Simulation summary

compound & system & method & remark & NQCC C_Q for Ga-71 [MHz] \\
\hline
amorphous InGaZnO4 & Ga atom (bonded to 4 O; 3.08 Å from the defect) at interstitial H (charge -1; as a hydroxyl; nearest metals Zn at 2.2 Å, Ga at 2.4 Å, Ga at 2.6 Å, In at 2.7 Å and Ga at 3.1 Å) & HSE06 on r²SCAN geometries & such values missed their lab check; a learned potential made the glass; the structure isn't a minimum in HSE06; metals trap two of the electrons, and in HSE06 such forms are almost never as stable as charge +1; includes a lasting rearrangement of the glass & -16.0 \\